Computed values

[PET-OMat-S (machine-learned potential)] monoclinic MnFe2Pt3 (space group P2/m): bulk elastic modulus = 178 GPa
[r²SCAN+D3(BJ)] Al2SeS (space group P3m1), +4.5% biaxial strain in the (0001) plane, other dimensions held (remark: doubtful): E(ε) − E(0) = 37.55 meV/atom
[GLLB-SC] tetragonal MgGa2GeN4 (space group I-4): effective mass of electrons = 0.22 m₀
[PBE] tetragonal Sc2GaN3 (space group I4/mmm): atomic volume = 11.1 Å3/atom
[LDA] monoclinic Pt3PdGeSi3 (space group Pm): atomic volume = 14.9 Å3/atom
[MACE-MPA-0+D3(BJ) (machine-learned potential)] trigonal In3GaTe4 (space group P3m1): lowest zone-centre optic mode frequency (negative when imaginary) = 16.00 1/cm
[PBEsol] HfVSe4, sheet: DOS near EF (about ±0.2 eV) = 0.456 states/eV per atom, electron spin polarization in an energy window around EF = 72.97 %, max. atomic spin moment ms = 1.134 μB
[LDA+U] monoclinic Na4FeO3 (space group Cc), +2% uniaxial strain along [001]: max. atomic spin moment ms = 3.681 μB
[PBE] monoclinic Zn4SSeTe2 (space group P2/m): atomic volume = 20.9 Å3/atom
[MACE-MPA-0 (machine-learned potential)] rhombohedral LiBiO3 (space group R3c), on the lattice of LiNbO3 (remark: without LO-TO splitting): maximum zone-center phonon frequency (no LO-TO splitting) = 642 1/cm
[HSE06] InSb3Se2Te4, sheet (remark: doubtful): ionization potential = 5.24 eV
[PBE] SrPbSnTiO6 (space group I-4), +1.5% biaxial strain in the (100) plane, other dimensions held: harmonic mean of the directional hole effective masses = 1.200 m₀
[Stillinger-Weber (force field)] rhombohedral Cd5SeTe4 (space group R3m): atomic volume = 32.7 Å3/atom
[revTPSS] monoclinic FeSiO3 (space group C2/c), no spin (remark: doubtful: it includes the strain energy of another functional's geometry): energy difference E − E(FM start) = 1182 meV per Fe atom
[PET-OMAD-S (machine-learned potential)] Cd3B2Pb3C2 (space group P-6m2): atomic volume = 19.1 Å3/atom
[r²SCAN+rVV10] BaCaCr2O6 (space group P4/mmm), spins alternating (001) planes (remark: doubtful: it includes the strain energy of another functional's geometry): energy relative to the FM-initialized state = -31.53 meV per Cr atom
[r²SCAN] orthorhombic Sc3AlN4 (space group Cmmm): calculated lowest direct band-gap energy E_dir = 0.665 eV
[r²SCAN+rVV10] rhombohedral Bi2O2S (space group R3m): calculated band gap Eg = 1.31 eV
[PET-MAD-S 1.6 (machine-learned potential)] orthorhombic CrMoO6 (space group Cmmm) (remark: without LO-TO splitting): maximum zone-center phonon frequency (no LO-TO splitting) = 940 1/cm
[PBE] HfSi2C2Sn (space group P3m1): DOS near EF (about ±0.2 eV) = 0.395 states/eV per atom
[PBE] ZrO2 (space group Pca21), -0.8% uniaxial strain along [001]: largest Zr–ligand distance in the first coordination shell = 2.292 Å, average lateral strain = 0.182 %
[PET-OMat-S (machine-learned potential)] trigonal Co2NI (space group P3m1): lowest zone-centre optic mode frequency (negative when imaginary) = 95.07 1/cm
[HSE06@PBE] cubic LiBaLaTeO6 (space group F-43m): calculated band gap Eg = 5.68 eV
[PBEsol] rhombohedral Zn3InScO6 (space group R3m): atomic volume = 12.5 Å3/atom